Calculated properties

Task: estimate the r²SCAN+rVV10 result for Ba12RhPd5 (space group C2/m).
Answer: shortest Ba–Rh bond length 3.04 angstrom and shortest Ba–Pd bond length 3.13 angstrom